Ru(CH3C(O)CHC(CH2)O)(acac)2 adsorbed on Ru(10-15), acac: acetylacetonate | RPBE//rev-vdW-DF2 (remark: the same calculation in rev-vdW-DF2 missed its lab check) | formation energy referenced to solid Ru and gas-phase CH4, H2O and H2: 18.87 eV
CH3C(CH)CH2* on Mo(321) | optB88-vdW//rev-vdW-DF2 (remark: the same calculation in rev-vdW-DF2 missed its lab check) | energy of formation from CH4(g) and H2(g): 2.00 eV